Compound & Symmetry & Method & Real part of the relative permittivity at 633 nm & Im(ε) at 633 nm \\
\hline
Pd3Cu2Zn4 & C2/m & DFT-r2SCAN & -12 & 8.5 \\